Crystal, Space group, System, Method, Remark, Result
alpha-Al2O3, R-3c, "Ge on Al's site next to a vacancy of O, net spin 1 μB at charge +2 and 0 μB at charge +1", HSE06 hybrid DFT, one charge is never the lowest (negative U); such values missed their lab check, FWHM at 0 K of the luminescence from electron capture by a centre of charge +2 0.65 eV
(0001) face of ruthenium with 25% of its hcp hollows filled by oxygen in a 2×2 superstructure, -, "surface Ru atom (bonded to H and 9 Ru; 1.2 Å below the adsorbate-free surface's top heavy atom) beside intact adsorbed SiH2(NHtBu)2, 0.57 nm⁻² coverage", RPBE ΔSCF on r2SCAN+rVV10 geometries, "its lab check passed, but had no case like this; at best metastable, as a reacted form is lower", "Ru 3d5/2 BE (vs. EF, one-point calibration to experiment) 279.62 eV; binding energy offset of the ruthenium 3d5/2 photoemission peak from the substrate's own peak -0.37 eV"
gas-phase oxidative addition of H2O to RuCl4 to form RuH(OH)Cl4, -, -, r2SCAN-D4//ωB97X-D3(BJ), the same calculation in ωB97M-V missed its lab check on activation energies; the saddle lies below the product; a ground state's spin is unsure; spin-contaminated, ΔH‡(298 K) relative to separated reactants on the triplet surface 170.5 kJ mol⁻¹
a-GaZnO (Ga:Zn = 5:1), -, "O atom (neighbours Ga at 1.84 Å (which has 4 O), Ga at 1.85 Å (4 O), Ga at 2.15 Å (5 O)), quenched sample no. 1, free of defects, convolved with a 1 eV broadening function, energies calibrated on the observed peak of ZnO", LAK with a full core hole on r2SCAN geometries, not checked against measurements; a learned potential made the glass, cross section at the 1st of 3 maxima in the O K-edge NEXAFS spectrum 1.20 Mb; absolute height of the 2nd of 3 peaks in the oxygen K-edge absorption spectrum 0.93 Mb; σ_abs at the 3rd of 3 O K-edge peaks 0.65 Mb
"initially bare α-MoO3(010), after adsorbing 5.4 HF per nm²", -, 1.29 nm² cell, HSE06//r2SCAN+rVV10, "a rebuilt layer, which a real surface needn't reach; the slab may be too thin", "valence band maximum of the slab's upper half relative to vacuum -9.12 eV; lowest unoccupied eigenvalue of the upper half of the slab, aligned to the vacuum level -5.46 eV"
amorphous oxide with a metal composition of In:Ga:Zn = 1:3:6, -, "O atom (bonded to 1 Ga and 3 Zn; 3.40 Å from the defect) at an O vacancy holding one H (charge -1; as H on metal; the missing O was bonded to 1 Ga and 2 Zn; nearest metals Ga at 1.8 Å, Zn at 1.9 Å, Zn at 2.5 Å, Ga at 2.9 Å and Zn at 3.4 Å)", r2SCAN meta-GGA, "such values missed their lab check; a learned potential made the glass; it may ionize in a larger cell; metals trap two of the electrons, and in HSE06 such forms are almost never as stable as charge +1", nuclear quadrupole coupling constant C_Q of ¹⁷O 5.56 MHz; EFG asymmetry parameter η 0.56
zinc-blende SiGe, F-43m, "P on Ge's site next to a vacancy of Ge, an ordered alloy, net spin 0 μB at charge +1 and 1 μB at charge 0, in a metastable form at charge 0", r2SCAN meta-GGA, the same atoms are lower as another defect; such energies were too low in their lab check, classical (Franck-Condon) emission energy for radiative electron capture at charge +1 0.65 eV; vertical absorption energy for exciting a valence band electron to the defect at charge +1 0.12 eV
aqueous reaction Si(CH3)2(OSiH3)(CH=CH2) + H2O → Si(OH)(CH3)2(CH=CH2) + SiH3(OH), -, "1 molar in pure water, molecules treated as undissociated, explicit solvent omitted", LC-ωPBE-D3(BJ)/SMD//B3LYP-D4, checked against only a few measurements, Gibbs free energy change for the reaction at 25 °C 11.2 kJ mol⁻¹
zinc blende polymorph of Zn0.67Mg0.33O with an anion-site Se fraction of 2.08%, -, "zero stress, one Zn32Mg16O47Se special quasirandom structure (SQS)", HSE06 on r2SCAN+rVV10 geometries, this method missed its lab check, calculated band gap (counting any defect levels) 2.70 eV
monoclinic HfO2, -, "pair made of a S substitutional on O and a Nb substitutional on Hf, charge 0, spin 1/2, on the O site with 3 Hf at a mean 2.08 Å, about C1 symmetry, nucleus: Nb with 6 O at 2.09 to 2.23 Å and 1 S at 2.31 Å, part of the defect and with the most spin", HSE06 hybrid DFT, "transition-metal guests' couplings missed their lab check; much of the isotropic part may be the PAW potential's error; the PAW potential put a test molecule's isotropic part far off; the orbital term is left out, and may be large", ⁹³Nb Fermi contact hyperfine coupling a_iso -222 MHz
4H-SiC, P63mc, "pair made of a C antisite on the Si site and a C antisite on the Si site, 4H polytype, charge +1, spin 1/2, on the quasi-cubic site of Si and the quasi-cubic site of Si, about C1 symmetry, nucleus: C with 1 C at 1.66 Å and 3 Si at 1.92 to 1.94 Å, 2.51 Å from the atom with the most spin", r2SCAN on HSE06 geometries, -, local spin population from Voronoi analysis 0.058 electrons
amorphous In-Zn oxide (In:Zn = 1:2), -, "O atom (bonded to 2 In and 2 Zn; 3.18 Å from the defect) at an O vacancy (charge +2; the missing O was bonded to 2 In and 2 Zn; nearest metals Zn at 2.1 Å, Zn at 2.3 Å, In at 2.4 Å, In at 2.4 Å and Zn at 2.8 Å)", HSE06 on r2SCAN geometries, such values missed their lab check; a learned potential made the glass; includes a lasting rearrangement of the glass, nuclear quadrupole coupling constant C_Q of ¹⁷O -2.69 MHz
oxygen vacancy with added hydrogen near the interface between HfO2 and (001) silicon, -, "6.5 Å into amorphous HfO2 from interface 1, the upper Si(001) face against HfO2", HSE06 hybrid DFT, one site in one model; a lower structure may be missing; the passivant doesn't stay bonded at the defect; its depth differs with its charge; not checked against measurements, "E_bind of H (isolated-atom reference, positive = stable against loss of the atom), same charge +2 with and without the atom 1.87 eV"
MoN (molybdenum nitride), Pnma, "interstitial Ar diffusion, Ar on the N site with that atom kicked out in the ground state, along the fastest diffusion direction, [010]", r2SCAN+rVV10 + harmonic transition-state theory on rescaled r2SCAN geometries and vibrations, "not checked against measurements; the small cell strains the interstitial, raising its energy; the barrier along one axis is at rougher settings; one hop wasn't confirmed by a DFT saddle, so a barrier may be higher; most of the impurity would be trapped at vacancies, so a measured diffusivity would be lower", "base-10 logarithm of the diffusivity D (m²/s) at 100 °C -38.1; base-10 logarithm of the diffusivity D (m²/s) at 400 °C -24.5; base-10 logarithm of the diffusivity D (m²/s) at 800 °C -18.1; effective activation energy of diffusivity, −kB d(ln D)/d(1/T), at 400 °C 2.26 eV; log₁₀[D₀/(m² s⁻¹)] at 400 °C -7.5"
elementary step N2O* → NO* + N* on EtCp-covered Mo(110) (2.3 EtCp nm⁻²), -, cell cross-section 1.75 nm^2, r2SCAN+rVV10//rev-vdW-DF2, the same calculation in rev-vdW-DF2 missed its lab check on clean surfaces' barriers, reverse Ea relative to isolated adsorbed products 2.41 eV; transition-state energy referenced to the vapor-phase reactant -2.86 eV
zinc substituting for boron next to an adsorbed hydrogen atom in suspended monolayer h-BN, -, -, HSE06 hybrid DFT, "such sites, shapes and spins missed their lab check", minimum Zn–N distance for defect charge 0 1.83 Å; Bader net charge on zinc in charge state 0 1.15 e; minimum H–N distance for defect charge 0 1.01 Å; Bader net charge on hydrogen in charge state 0 0.42 e; total spin magnetization for charge state -1 1 μB; minimum Zn–N distance for defect charge -1 1.98 Å
an N vacancy near the interface of Si3N4 on the polar faces of Al0.25Ga0.75N, -, "1.4 Å into the amorphous Si3N4 from interface 2, the N face, (000-1), of Al0.25Ga0.75N against Si3N4, total charge +1, reaction: the N vacancy + H2 → 2 H on its cations", r2SCAN + harmonic transition-state theory, one path at one site in one model; the bonds that change differ from those named; only H's modes are counted; no tunnelling; not checked against measurements, "kinetic isotope effect on the reverse rate constant, kH/kD, at 125 °C 2.1; kinetic isotope effect on the reverse rate constant, kH/kD, at 400 °C 1.7"
a single Sn adatom on Ni(111), -, -, RPBE, the same calculation in r2SCAN+rVV10 missed its lab check on barriers, hopping diffusion barrier E_hop along the lowest-barrier direction 0.053 eV
Ir, Fm-3m, "Zn randomly substituted for Ir, 5.8 for every 100 atomic sites of the perfect crystal", r2SCAN on PBEsol geometries, -, approx. Ir share of PDOS(EF) 99 %; approx. Zn share of PDOS(EF) 1 %
InGaZnO4 (space group R3m) doped with 1.4×10²¹ cm⁻³ Mn on 11.1% of the In sites, -, "Ga and Zn on distinct layers, neutral supercell dopants, host r2SCAN lattice constants, m site symmetry", r2SCAN meta-GGA, not checked against measurements; the cell's shape limits the site symmetry, average distance from Mn to its nearest neighbors 2.083 Å; shortest bond length around Mn 2.001 Å; longest Mn nearest-neighbor bond length 2.245 Å; displacement of the Mn atom from its ideal lattice site 0.01 Å; avg. NN bond length of the replaced host atom (undoped) 2.188 Å
gaseous AlCl(NHMe), -, name: chloro(methylamido)aluminium, binary-encounter-Bethe (BEB) theory on G0W0 levels//ωB97X-D3(BJ), not checked against measurements, Maxwell-averaged electron ionisation rate coefficient ⟨σv⟩ at Te = 2 eV 4.9e-16 m³/s; Maxwell-averaged electron ionisation rate coefficient ⟨σv⟩ at Te = 3 eV 3.5e-15 m³/s; Maxwell-averaged electron ionisation rate coefficient ⟨σv⟩ at Te = 5 eV 2e-14 m³/s; Maxwell-averaged electron ionisation rate coefficient ⟨σv⟩ at Te = 10 eV 9.6e-14 m³/s
(2×2) N-adatom reconstruction of AlN(0001) (otherwise H-covered), -, "reaction C2H5* + H* → C2H6(g) (recombinative desorption) at an adatom and the nearest rest atom (N-C2H5 and Al-H), periodic surface cell, 1.00 nm²", rev-vdW-DF2//r2SCAN+rVV10, r2SCAN+rVV10 missed its lab check on barriers; a lower path may exist, activation energy 3.75 eV; reverse activation energy from the adsorbed products 2.29 eV
2H-MoS2, P63/mmc, "C on S's site next to C on S's site, 2H polytype, at the measured lattice, charge -1, D3h symmetry, local vibrational mode: the 2nd highest of 5, shared by the defect's C and C, 2-fold degenerate", r2SCAN meta-GGA, -, change in harmonic wavenumber when both of the defect's carbon-12 atoms are replaced by carbon-13 -24.6 cm-1
amorphous In-Zn oxide (In:Zn = 1:3), -, "Zn atom (bonded to 4 O; 3.07 Å from the defect) at an O vacancy holding one H (charge -1; as H on metal; the missing O was bonded to 1 In and 3 Zn; nearest metals Zn at 1.9 Å, Zn at 2.0 Å, Zn at 2.1 Å, In at 2.2 Å and Zn at 3.1 Å)", HSE06 on r2SCAN geometries, "such values missed their lab check; a learned potential made the glass; it may ionize in a larger cell; metals trap two of the electrons, and in HSE06 such forms are almost never as stable as charge +1", electric quadrupole interaction constant C_Q(⁶⁷Zn) 11.0 MHz
"Si(110), with one H on each top Si atom", -, "surface Si atom (bonded to H and 2 Si, and to O of the adsorbate; 0.3 Å above the adsorbate-free surface's top heavy atom; one of 2 alike) beside reacted RuO4 (split into HO3Ru (with H from the slab, on Si) and O (on Si)), coverage 0.80 per nm²", PBEsol ΔSCF on r2SCAN+rVV10 geometries, "its lab check passed, but had no case like this; other products may be lower", "Si 2p3/2 core-level binding energy (CLBE, from the surface's pre-adsorption vacuum level, aligned to one measured peak) 104.62 eV; binding energy offset of the silicon 2p3/2 photoemission peak from the substrate's own peak 0.59 eV"
bixbyite In2O3, Ia-3, "pair made of a Zn substitutional on In and a Ge substitutional on In, charge +1, spin 1/2, on the In site with 6 O at a mean 2.18 Å and the In site with 6 O at a mean 2.19 Å, about C1 symmetry, nucleus: In with 6 O at 2.14 to 2.26 Å, 4.71 Å from the atom with the most spin", HSE06 hybrid DFT, "a lower, rearranged state exists", ¹¹⁵In nuclear quadrupole coupling constant 94.3 MHz; EFG asymmetry parameter η 0.72; local spin population from Voronoi analysis -0.001 electrons; PAW-sphere s spin population of the atom -0.004 electrons; Nd↑ − Nd↓ in the atom's PAW sphere 0.004 electrons
C on O's site with added H near the interface of amorphous HfO2 on amorphous InGaZnO4, -, 6.7 Å into the amorphous InGaZnO4 from interface 1, HSE06 hybrid DFT, one site in one model; a nearby site is lower; a lower state of another sort isn't counted; includes a wider rearrangement of the stack; the passivant doesn't stay bonded at the defect; an unsure charge correction; its depth differs with its charge; not checked against measurements, "E_bind of H (isolated-atom reference, positive = stable against loss of the atom), same charge +3 with and without the atom 4.54 eV"
ZnF2(110) with a single extra ZnF2 formula unit, -, "ligand transfer F* + Hhfac → hfac* + HF, which hands hfac to the added Zn atom (originally bonded to 5 F), 1.65 nm^2 surface supercell", r2SCAN+rVV10, -, length of the newly formed O-Zn bond in the product 1.93 Å
phosphosilicate glass with one P to eight Si (modelled as Si32P4O74), -, "reaction P=O + H2 → P(H)-OH of one molecule with one P=O bond, at one 1.45 Å bond picked as typical, with the attacked P bonded to O at 1.45, O at 1.57, O at 1.57 and O at 1.58 Å, and the double bond's O to 1 P, in the product", r2SCAN+rVV10, the glass is a bond-switching model, attacked-P to double-bond-O distance 1.62 Å; distance between the attacked P and the attacking H of the molecule 1.41 Å; distance of the transferred hydrogen from the incoming molecule's attacking hydrogen 2.04 Å; double-bond-O to transferred-H distance 0.97 Å
"CH2CH2OH* on F-precovered Rh(111), 9.9 F nm⁻²", -, cell cross-section 1.01 nm^2, RPBE//rev-vdW-DF2, the same calculation in rev-vdW-DF2 missed its lab check on clean surfaces, "formation energy E_f with respect to gaseous CH4, H2O and H2 2.49 eV; adsorption energy relative to that on the clean surface (positive = destabilized) -0.14 eV"
a-SiO2 (1.4 free OH nm⁻²), -, "etch step (*O)3SiF + HF(g) → (*O)2SiF2 + *OH (HF breaking the Si-O back bond, with a neighbouring group of the surface as the proton's relay), cleavage of the 1.62 Å bond of the Si initially coordinated by F at 1.58 Å and O at 1.62, 1.64 and 1.66 Å, cell area 1.45 nm²", r2SCAN+rVV10, "not checked against measurements; one patch of a glass that a learned potential made; one site of one small amorphous model; the surface is metastable, as it has a lower form", energy of reaction from isolated reactants to product at the most favorable site sampled -2.01 eV
O_i near the HfO2/GaN(0001) interface, -, "5.4 Å into the GaN from interface 2, the N face, (000-1), of GaN against HfO2, bonded to 4 Ga at charge +2, bonded to 2 Ga + 1 N at charge 0", HSE06 hybrid DFT, one site in one model; a metastable level; includes a wider rearrangement of the stack; the defect moves or rebonds away from this site; this method missed its lab check, Fermi level above the amorphous HfO2 VBM at which charge states +1 and 0 have equal formation energy 1.94 eV; (+1/0) charge transition level below the CBM of amorphous HfO2 3.62 eV